DFT results

| Compound | Symmetry | Case | Method | Nearest-neighbour distance d_NN of As (neighbour: P), charge +2 [Å] | Displacement of As from the lattice site in charge state +2 [Å] | Nearest-neighbour distance d_NN of As (neighbour: P), charge +1 [Å] | Displacement of As from the lattice site in charge state +1 [Å] |
|---|---|---|---|---|---|---|---|
| zinc-blende aluminum phosphide | F-43m, No. 216 | arsenic dopant on an aluminum site | DD-RSH-CAM | 2.35 | 0.02 | 2.40 | 0.03 |